orthorhombic ScBa$_{2}$Cu$_{3}$O$_{7}$ [Pmmm] / MACE-MPA-0 (machine-learned potential) / frequency of the lowest Γ-point optical mode (negative values denote imaginary frequencies): 42.80 cm⁻¹